Calculated properties

Formula, Symmetry, Method, Remark, Energy of mixing from Cu3TaSe4 and Cu3TaS4 in the P-43m structure [meV/atom]
Cu3TaSe2S2, Cmm2, DFT-LDA, doubtful: it includes the strain energy of another functional's geometry, -5.716